Calculated properties

Formula, System, Functional, Remark, log10 of the rate constant from the adsorbed state in s⁻¹ at 250 °C
amorphous SiO2 with 4.1×10¹⁴ OH/cm², "reaction O-H* + Ru(cymene)(chd) → O-Ru(chd)(cymene·H)* (Ru(cymene)(chd) = (1,3-cyclohexadiene)(p-cymene)ruthenium) at a full inhibitor layer of bis(dimethylamino)dimethylsilane (bound by SiMe2(NMe2)2 + H* → SiC4H12N* + C2H7N; 2.1 per nm²), A = 1.45 nm², P = 10 Pa", transition-state theory on HSE06-D3(BJ)//r2SCAN+rVV10, "not checked against measurements; from a constrained structure, not a true saddle; one patch of a glass that a learned potential made; the slab has a lower form; with estimated vibrations", -9.5